First-principles data

Be3Zn5Te8 (space group P-4); HSE06 hybrid DFT; calculated band gap Eg 2.8 eV
LuGaB2O6 (space group R-3); HSE06, on the structure from r²SCANh, of the electrons alone, at long wavelengths; HSE06 refractive index 1.799; birefringence at the HSE06 level 0.081
TlRb2SbTe3 (space group P213), temperature: 300; Boltzmann equation in PET-MAD, on a structure that the potential relaxed and DFT didn't; mean LTC at 300 K (phonon Boltzmann equation, machine-learned force field) 0.28 W/m-K; MLIP-BTE lattice thermal conductivity κL in the best-conducting direction at 300 K 0.28 W/m-K; lowest principal lattice thermal conductivity (LTC) at 300 K from a phonon BTE calculation with a machine learning potential (MLP) 0.28 W/m-K; max-to-min anisotropy ratio of the phonon thermal conductivity at 300 K from BTE calculations with a machine-learned force field 1.00; isotopically pure mean κL at 300 K (MLIP, BTE) 0.28 W/m-K; phonon ⟨Γ/ω⟩ at 300 K (MLIP, BTE) 5.48 %
stannite-type copper zinc silicon sulfide; HSE06 hybrid DFT; calculated direct band gap 2.53 eV; density 3.96 g/cm3; energy above the lowest-energy combination of other phases 8 meV/atom; vs experiment: Cu2ZnSiS4 (orthorhombic wurtz-stannite, Pmn21): density = 3.97 g/cm³ (calculated from X-ray cell); Cu2ZnSiS4 (wurtz-stannite, Pmn21): smallest direct gap = 3.32 eV (300 K)
TiBi2O5 (space group Cmc21); r2SCAN meta-GGA; magnetic moment 0.0 Bohr magnetons per atom
Sn4YLa3O14 (space group R-3m), temperature: 300; r2SCAN meta-GGA; c-axis κ_lat at 300 K from first-principles Boltzmann transport (r²SCAN) 1.93 W/m-K
magnesium molybdate (space group P21/c); r²SCAN+U; ΔEf -2.3 eV atom⁻¹; vs experiment: MgMoO4 (C2/m): formation enthalpy = -329.9 kcal/mol (298 K)
Zn2AuAg (space group I-4m2); r2SCAN meta-GGA; ΔEf -0.1 eV atom⁻¹
Zn2Pt2Ir2WTi (space group P-4m2); Meep, on r²SCAN; dense L/S contrast of the mask 93.8 %; mask ΔBF between two pitches 9.1 nm
TaCsS3(11-21) surface (space group P63/mmc); r²SCAN+rVV10 (remark: perhaps lowered by a distortion); surface energy per unit area 0.3 J/m2
Sn8LiRb4TeI2Cl17 (space group P1); HSEsol; volume per atom 32 Å^3/atom
PrRbO2 (space group R-3m); r²SCAN+rVV10; ΔEf -2.8 eV atom⁻¹
Fe5W2Ta3Li3Ge5 (space group C2); Boltzmann transport at a constant relaxation time (r²SCAN's bands fitted to HSE06's, with spin-orbit coupling); doping-optimized n-type power factor at 600 K for a 10 fs scattering time 17.1 μW/(cm K²); peak thermoelectric power factor (PF) for electrons along the most favorable axis at 600 K with a constant relaxation time of 10 fs 19.9 μW/(cm K²); p-type power factor maximised over carrier concentration at 600 K for a 10 fs scattering time 52.0 μW/(cm K²); p-type PF_max (best axis, 600 K, τ = 10 fs) 80.9 μW/(cm K²); electron conductivity effective mass at n = 10²¹ cm⁻³ and 600 K 0.86 m₀; thermoelectric power for 10²¹ electrons/cm³ at 600 K assuming a constant relaxation time -34 μV/K
MgSiB2O6 (space group R-3); r²SCAN+U; shear modulus G 119 GPa; E 293 GPa
GaTa2C MAX phase (space group P63/mmc); r2SCAN meta-GGA; volume per atom 14 Å^3/atom
MoTi7N8 (space group R3m), spin-restricted; r2SCAN meta-GGA; volume per atom 10 Å^3/atom
AlCuSi2As4 (space group I-42m); r2SCAN meta-GGA; magnetic moment 0.0 Bohr magnetons per atom
Au3Cs2(001) surface (space group Immm); r²SCAN+rVV10; electron work function 3.4 eV
NbUO5 (space group Pbcm); r2SCAN meta-GGA; bulk modulus K 172 GPa
MoTaTi2C4 (space group P2/m); DFT (PBEsol); ΔEf -0.7 eV atom⁻¹
Sc4SbSeBr4 (space group P3m1); r²SCAN, from the optical spectrum; intraband plasma frequency 2.24 eV
ZnSc12N13 (space group I4/m), (310) surface; r2SCAN meta-GGA; surface energy per unit area 1.5 J/m2
CuBO2 (space group I-4m2); HSE06 hybrid DFT; calculated direct band gap 3.34 eV
Ti4SiC2O (space group P63/mmc); r2SCAN meta-GGA; intrinsic resistivity at 300 K 63 micro-ohm cm